compound & system & functional & remark & infrared intensity per cell for polarization perpendicular to the surface [km/mol] \\
\hline
α-cristobalite SiO2(101) with a single-silanol density of 4.9 nm⁻² & band of the twist of CH2 bonded to two C (the higher in wavenumber of 2 such; one mode per cell) at the reacting site after the step O-H* + Ir(MeCp)(chd) → O-Ir(chd)* + MeCpH (chd = 1,3-cyclohexadiene), cell area 1.6 nm² & r²SCAN+rVV10 & not checked against measurements; the product may have lower forms & 0.2 \\